Calculated properties

Task: estimate the HSE06 result for a vacant O site near the interface between SiO2 and relaxed Si0.25Ge0.75(001) (a-SiO2 side, 1.5 Å from interface 1, site with 2 Si nearest neighbors) (remark: one site in one model; shallow levels aren't counted).
Answer: stable charge state across the Si0.25Ge0.75 band gap 0.00 e